Calculated properties

Task: estimate the r2SCAN+rVV10 result for RbKRuCl<sub>6</sub> (P312).
Answer: net magnetic moment μ 0.00 μ_B/atom

Q: What does r2SCAN+U give for ordered NpBr<sub>0.5</sub>Cl<sub>2.5</sub> (Pm)?
A: The net magnetic moment μ is 1.00 μ_B/atom.